Calculations on rhombohedral In3Ga2P4As (space group R3m) with PBEsol yield a hole effective mass mh* harmonically averaged over directions of 0.113 m_e. With PBEsol, we obtain for trigonal GaAlBN3 (space group P3m1) (under 1.5 GPa) a conduction-band effective mass of 0.37 m_e. Calculations on orthorhombic HGaO2 (space group Pmn21) (using the HInO2 cell parameters) with PBEsol (remark: without LO-TO splitting) yield a highest phonon wavenumber at q = 0 (without LO–TO splitting) of 3119 cm-1. With revTPSS, we obtain for tetragonal LuPb2VO6 (space group P4/mmm) a calculated E_gap of 0.00 eV.